Computed values

r²SCAN predicts that Rb6Au4BrCl (I4/mmm) has a mean electronic dielectric constant ε$_∞$ of 4.277 and a zero-frequency electronic refractive index (directional average) of 2.068.
AM05 predicts that RbTlSe (R3m) has a mean electronic dielectric constant ε$_∞$ of 5.817 and a zero-frequency electronic refractive index (directional average) of 2.412.
GGA-PBEsol predicts that AgCu$_2$PS$_4$ (Pmn2$_1$) (+1.6% uniaxial deformation along [010]) (remark: doubtful) has a mean electronic dielectric constant ε$_∞$ of 9.406 and a zero-frequency electronic refractive index (directional average) of 3.067.
GGA-PBEsol predicts that Sr$_2$Ta$_2$O$_7$ (Cmcm) (+3.38% shear deformation between [100] and [001]) has a mean electronic dielectric constant ε$_∞$ of 4.522 and a zero-frequency electronic refractive index (directional average) of 2.127.
r²SCAN+D3(BJ) gives SrO$_2$ (I4/mmm) a mean electronic dielectric constant ε$_∞$ of 3.102, a zero-frequency electronic refractive index (directional average) of 1.761 and a double refraction (n$_e$ − n$_o$) of 0.082.
r²SCAN predicts that AgAu2TlTiS4 (P-42m) has a mean electronic dielectric constant ε$_∞$ of 7.008 and a zero-frequency electronic refractive index (directional average) of 2.647.
HLE16 gives CdZn₃SeTeS₂ (Pmm2) a mean electronic dielectric constant ε$_∞$ of 5.067 and a zero-frequency electronic refractive index (directional average) of 2.251.
GGA-PBEsol predicts that Cu$_2$SnO$_2$ (C2/c) (remark: doubtful) has a mean electronic dielectric constant ε$_∞$ of 11.36, an average lattice thermal conductivity at room temperature of 2.245 W/m-K, a Tr(κ$_L$)/3 at room temperature with zero isotopic mass variance of 2.261 W/m-K and a zero-frequency electronic refractive index (directional average) of 3.370.
r²SCAN+D3(BJ)-ATM gives Li5InO4 (C2/m) a mean electronic dielectric constant ε$_∞$ of 3.232 and a zero-frequency electronic refractive index (directional average) of 1.798.
GGA-PBEsol gives Cd$_4$BeTe$_5$ (R3m) (+1% uniaxial deformation along [0001]) (remark: doubtful) a mean electronic dielectric constant ε$_∞$ of 8.686 and a zero-frequency electronic refractive index (directional average) of 2.947.
GAM predicts that KIrSe$_2$ (P-3m1) (remark: doubtful) has a mean electronic dielectric constant ε$_∞$ of 9.942 and a zero-frequency electronic refractive index (directional average) of 3.153.
r²SCAN predicts that AgLiTe (Pnma) (same cell size and shape as NaLiTe) (remark: doubtful) has a mean electronic dielectric constant ε$_∞$ of 7.240 and a zero-frequency electronic refractive index (directional average) of 2.691.
GGA-PBEsol gives CaSiPAs (I212121) (remark: doubtful) a mean electronic dielectric constant ε$_∞$ of 11.05 and a zero-frequency electronic refractive index (directional average) of 3.324.
GGA-PBEsol gives MgCd$_4$S$_2$Se$_3$ (R3m) (remark: doubtful) a mean electronic dielectric constant ε$_∞$ of 6.707 and a zero-frequency electronic refractive index (directional average) of 2.590.
r²SCAN gives K$_3$AlP$_2$ (Ibam) (+1.6% equibiaxial strain in (001)) (remark: doubtful) a mean electronic dielectric constant ε$_∞$ of 5.278 and a zero-frequency electronic refractive index (directional average) of 2.297.
r²SCAN+D3(BJ) gives Rb3AgO2 (Ibam) a mean electronic dielectric constant ε$_∞$ of 3.461 and a zero-frequency electronic refractive index (directional average) of 1.860.
r²SCAN predicts that Mg$_2$BiN$_3$ (Cmc2$_1$) (remark: doubtful) has a mean electronic dielectric constant ε$_∞$ of 6.629 and a zero-frequency electronic refractive index (directional average) of 2.575.
r²SCAN gives TlInBr2Cl (P1) a mean electronic dielectric constant ε$_∞$ of 4.332 and a zero-frequency electronic refractive index (directional average) of 2.081.
GGA-PBEsol predicts that Mg$_6$TeS$_5$ (P31m) has a mean electronic dielectric constant ε$_∞$ of 4.468, an average lattice thermal conductivity at room temperature of 7.385 W/m-K, a κ$_L$ perpendicular to c at room temperature of 7.022 W/m-K, a κ$_L$ along the c axis at room temperature of 8.111 W/m-K, a Tr(κ$_L$)/3 at room temperature with zero isotopic mass variance of 7.626 W/m-K and a zero-frequency electronic refractive index (directional average) of 2.114.
GGA-PBEsol predicts that MgCdSeS (Cc) has a mean electronic dielectric constant ε$_∞$ of 5.480 and a zero-frequency electronic refractive index (directional average) of 2.341.
GGA-PBEsol predicts that KAuH$_2$ (Immm) (remark: doubtful) has a mean electronic dielectric constant ε$_∞$ of 5.355 and a zero-frequency electronic refractive index (directional average) of 2.314.
r²SCAN gives MgSbSeSI (C2/m) a mean electronic dielectric constant ε$_∞$ of 7.607 and a zero-frequency electronic refractive index (directional average) of 2.758.
HLE16 predicts that KRhO2 (P63/mmc) has a mean electronic dielectric constant ε$_∞$ of 6.473 and a zero-frequency electronic refractive index (directional average) of 2.544.
r²SCAN+D3(BJ)-ATM gives CdZn$_3$W$_4$O$_{16}$ (P2) (+1% equibiaxial strain in (100)) a mean electronic dielectric constant ε$_∞$ of 4.768 and a zero-frequency electronic refractive index (directional average) of 2.184.
r²SCAN gives MgZnTiSnO$_6$ (R3) a mean electronic dielectric constant ε$_∞$ of 4.400, a zero-frequency electronic refractive index (directional average) of 2.098 and a double refraction (n$_e$ − n$_o$) of -0.187.
GGA-PBEsol gives LaInTe$_2$ (R3m) (remark: doubtful) a mean electronic dielectric constant ε$_∞$ of 12.30 and a zero-frequency electronic refractive index (directional average) of 3.508.
r²SCAN+D3(BJ) predicts that Si2GeO6 (Cm) has a mean electronic dielectric constant ε$_∞$ of 3.366 and a zero-frequency electronic refractive index (directional average) of 1.835.
GGA-PBEsol predicts that MgHgZn$_2$Te$_4$ (I-42m) (remark: doubtful) has a mean electronic dielectric constant ε$_∞$ of 9.103 and a zero-frequency electronic refractive index (directional average) of 3.017.
GGA-PBEsol predicts that trigonal AgC$_2$N$_3$ (P3$_1$21) (under uniaxial strain of +3% in the [1-100] direction, other dimensions fixed) has a mean electronic dielectric constant ε$_∞$ of 3.905 and a zero-frequency electronic refractive index (directional average) of 1.976.
GGA-PBEsol gives Rb$_2$SrPb$_2$Se$_4$ (C2/m) (remark: doubtful) a mean electronic dielectric constant ε$_∞$ of 6.390 and a zero-frequency electronic refractive index (directional average) of 2.528.
r²SCAN+D3(BJ) gives cubic CaGeO$_3$ perovskite a mean electronic dielectric constant ε$_∞$ of 3.921, a zero-frequency electronic refractive index (directional average) of 1.980 and a double refraction (n$_e$ − n$_o$) of 0.000.
GGA-PBEsol gives InGa2AlO6 (P1) a mean electronic dielectric constant ε$_∞$ of 4.241 and a zero-frequency electronic refractive index (directional average) of 2.059.